DFT results

With r²SCAN, we obtain for SrLaPb6 (#123) a density of 9.93 g/cm³, an energy above competing phases of 0 meV/atom, a cohesive energy of 3.32 eV/atom and a states at Fermi level of 0.66 per eV per atom.
Calculations on CoIr (#187) with phonons alone in PBEsol, with the spins held in order, at 300 K yield a phonon-limited mean free path of electrons at 300 K of 3.7 nm and a phonon-limited resistivity at 300 K of 16.30 μΩ cm.
With r²SCAN, we obtain for Y4As3 (#166) a phonon-limited resistivity at 300 K along the best direction in r2SCAN, with any correction for spin-orbit coupling of 35.53 μΩ cm.
With Meep, on r2SCAN+U with the gap of HSE06, we obtain for SrCaCu(PO4)2 (Cm) a wire-grid extinction ratio at 365 nm of 0.0 dB and a wire-grid transmittance at 365 nm of 96 %.